Crystal	Symmetry	System	Theory	Remark	Result
3C-SiC	F-43m	interstitial Fe, neutral, 2 unpaired electrons	r2SCAN	-	nearest-neighbor Fe–C distance 1.86 Å; spring constant for stretching between iron and the closest carbon atom 14.6 eV/Å²; iron–carbon separation for the 2nd through 4th closest neighboring carbon atoms 2.04 Å; k_stretch(Fe–C) for the 2nd–4th closest C atoms to Fe 10.9 eV/Å²; iron–silicon distance for the 3 closest silicon neighbors 2.24 Å; Fe–Si bond-stretching force constant (3 nearest Si neighbours) 7.6 eV/Å²
diamond (carbon)	-	interstitial Fe, charge state +1, 1 unpaired electron	PBEsol	from a small supercell, whose images affect the defect strongly	nearest-neighbor Fe–C distance 1.74 Å; spring constant for stretching between iron and the closest carbon atom 26.6 eV/Å²; interatomic distance r(Fe–C) to the 2nd through 3rd closest C atoms 1.75 Å; Fe–C stretching force constant for the 2nd to 3rd nearest C atoms 24.1 eV/Å²; Fe–C distance (4th nearest C atom) 1.83 Å; k_stretch(Fe–C) for the 4th nearest C 18.6 eV/Å²